Computed values

## phenol adsorbed on bare monoclinic ZrO2(-111), molecular adsorption, coverage 0.75 nm⁻²
RPBE-D3//r2SCAN+rVV10 results
remark: at best metastable, as a reacted form is lower in r2SCAN+rVV10
ΔE_ads (negative means binding): -1.33 eV

## TiI4 adsorbed on Al-terminated γ-TiAl(110) precovered with 6.6 C2H5 per nm², slab area 1.37 × 10⁻¹⁴ cm² per cell
RPBE//rev-vdW-DF2 results
remark: the same calculation in rev-vdW-DF2 missed its lab check on clean surfaces; the surface itself rearranges; may include the slab's own magnetism; the program warned about an electronic state; may include a further rebuilding of the surface
binding energy to the surface (negative if bound): 0.29 eV

## SiF4 on the fluorinated (111) surface of bixbyite Y2O3 carrying 3.1 bridging F atoms per nm², molecular adsorption, coverage 0.52 nm⁻²
r2SCAN+rVV10 in VASP results
remark: not checked against measurements
ΔE_ads (negative means binding): -2.23 eV

## CH4 adsorbed on a bare TaC(100) slab, molecular adsorption, coverage 0.78 nm⁻²
r2SCAN+rVV10 results
remark: this method missed its lab check
ΔE_ads (negative means binding): -0.22 eV

## adsorbed I atom on I-precovered Rh(111), precoverage 5.0 × 10¹⁴ cm⁻², slab area 1.01 × 10⁻¹⁴ cm² per cell
r2SCAN+rVV10//rev-vdW-DF2 results
remark: the same calculation in rev-vdW-DF2 missed its lab check on clean surfaces; the slab's lower magnetic state isn't used
binding energy to the surface (negative if bound): -2.41 eV
weakening of adsorption relative to the clean surface (positive if weaker): 1.21 eV

## CHCNH2 adsorbed on Co/Si-terminated CoSi2(110)
rev-vdW-DF2 results
remark: this method missed its lab check
binding energy to the surface (negative if bound): -2.92 eV
formation energy relative to CH4(g), NH3(g) and H2(g): 2.17 eV

## MoO2Br2 adsorbed on Mo(321) precovered with 16.2 B per nm², 1.11 nm² cell
optB88-vdW//rev-vdW-DF2 results
remark: the same calculation in rev-vdW-DF2 missed its lab check on clean surfaces; it may split as it lands; the search may have missed a lower arrangement of the layer
binding energy to the surface (negative if bound): -3.51 eV

## Si3H8(ads) on (Co,Si)-terminated CoSi(100) with CH2CHCH2(ads) already present at 3.4 nm⁻², slab area 1.17 × 10⁻¹⁴ cm² per cell
r2SCAN+rVV10//rev-vdW-DF2 results
remark: the same calculation in rev-vdW-DF2 missed its lab check on clean surfaces; the layer rearranges into a higher form than its reference, and a lower one may exist; it may split as it lands; the slab's lower magnetic state isn't used
binding energy to the surface (negative if bound): -2.06 eV

## N2H4 on OH/H-terminated Ge(100)-(2×1), one of each per dimer, with the OH groups all on one side of the dimer row, molecular adsorption, coverage 0.78 nm⁻²
HSE06-D3//r2SCAN+rVV10 results
remark: not checked against measurements
ΔE_ads (negative means binding): -0.80 eV

## SiH3CH3 adsorbed on Si-terminated PtSi(011) (axes b < a < c) precovered with 3.8 CH2CHCH2 per nm², 1.58 nm² cell
rev-vdW-DF2 results
remark: this method missed its lab check on clean surfaces
binding energy to the surface (negative if bound): -0.37 eV
weakening of adsorption relative to the clean surface (positive if weaker): -0.06 eV

## NH2 adsorbed on GaN(10-10), with one NH2 on each top Ga and one H on each top N, molecular adsorption, coverage 1.01 nm⁻²
ωB97M-V//r2SCAN+rVV10 results
remark: not checked against measurements
ΔE_ads (negative means binding): -0.34 eV

## Ru(hfac)2(CO)2 adsorbed on Ru(0001) precovered with 12.6 Si per nm², 1.59 nm² cell, hfac: hexafluoroacetylacetonate
RPBE//rev-vdW-DF2 results
remark: the same calculation in rev-vdW-DF2 missed its lab check on clean surfaces; an adsorbed state may be short-lived; the layer has a lower arrangement that the search missed; the search may have missed a lower arrangement of the layer
binding energy to the surface (negative if bound): 1.00 eV

## cyclic CH2CH2CH2CH2CH2CH2 adsorbed on the Ir(100) surface
RPBE//rev-vdW-DF2 results
remark: the same calculation in rev-vdW-DF2 missed its lab check
binding energy to the surface (negative if bound): 0.35 eV
formation energy relative to CH4(g) and H2(g): 5.06 eV

## Cu(acac)2 adsorbed on Al-terminated θ-CuAl2(001) precovered with 16.4 H per nm², 1.83 nm² cell, acac: acetylacetonate
rev-vdW-DF2 results
remark: this method missed its lab check on clean surfaces; the surface itself rearranges; the layer rearranges into a higher form than its reference, and a lower one may exist; may include a further rebuilding of the surface
binding energy to the surface (negative if bound): -4.18 eV

## MgCp2 adsorbed on bare TiN(100), molecular adsorption, coverage 0.86 nm⁻²
vdW-DF2 results
remark: the same calculation in r2SCAN+rVV10 missed its lab check; partly dissociated, with a bond stretched by over 18%
ΔE_ads (negative means binding): -0.63 eV

## Ru(EtCp)2 adsorbed on fluorinated bixbyite In2O3(111), with 3.4 bridging F per nm², molecular adsorption, coverage 0.56 nm⁻²
RPBE-D3//r2SCAN+rVV10 results
remark: not checked against measurements
ΔE_ads (negative means binding): -1.08 eV

## B2H6 adsorbed on the clean La2O3(0001) surface of the hexagonal phase, molecular adsorption, coverage 0.83 nm⁻²
RPBE-D3//r2SCAN+rVV10 results
remark: not checked against measurements; at best metastable, as a reacted form is lower in r2SCAN+rVV10
ΔE_ads (negative means binding): -0.32 eV

## cyclo[CH2CH2CH2CH2CH2CH2]* on Al/Ru-terminated RuAl(110)
RPBE//rev-vdW-DF2 results
remark: the same calculation in rev-vdW-DF2 missed its lab check
binding energy to the surface (negative if bound): 0.21 eV
formation energy relative to CH4(g) and H2(g): 4.93 eV

## SiMe3(OMe) adsorbed on bare monoclinic HfO2(-111), molecular adsorption, coverage 0.76 nm⁻²
RPBE-D3//r2SCAN+rVV10 results
remark: not checked against measurements
ΔE_ads (negative means binding): -1.09 eV

## Al(CH3)3/Al-terminated Al3Ti(110) with an I precoverage of 6.4 nm⁻², slab area 1.4 × 10⁻¹⁴ cm² per cell
rev-vdW-DF2 results
remark: this method missed its lab check on clean surfaces; the layer has a lower arrangement that the search missed
binding energy to the surface (negative if bound): -0.51 eV

## Cl2 on bare beta-Si3N4(0001), molecular adsorption, coverage 0.67 nm⁻²
r2SCAN+rVV10 results
remark: not checked against measurements; the surface is metastable, as it has a lower form; at best metastable, as a reacted form is lower in r2SCAN+rVV10
ΔE_ads (negative means binding): -1.23 eV

## B2H6 on the chlorinated rutile TiO2(110) surface carrying 2.6 terminal and 2.6 bridging Cl atoms per nm², molecular adsorption, coverage 0.87 nm⁻²
RPBE-D3//r2SCAN+rVV10 results
remark: not checked against measurements; depends on the slab's thickness; at best metastable, as a reacted form is lower in r2SCAN+rVV10
ΔE_ads (negative means binding): -0.57 eV

## H2O2/hydroxylated wz-ZnO(0001) with a bridging OH coverage of 5.6 nm⁻², molecular adsorption, coverage 0.92 nm⁻²
rev-vdW-DF2//r2SCAN+rVV10 results
remark: not checked against measurements; the slab has an unscreened polarization field; at best metastable, as a reacted form is lower in r2SCAN+rVV10; a bond of the surface opens
ΔE_ads (negative means binding): -1.48 eV

## Al(CH3CH(CH2)CH3)3 adsorbed on the Al-terminated NiAl(100) surface
rev-vdW-DF2 results
remark: this method missed its lab check; some starts fell apart, so it may be short-lived
binding energy to the surface (negative if bound): -1.78 eV
ΔEf (vs. Al(s), CH4(g), H2(g)): 6.02 eV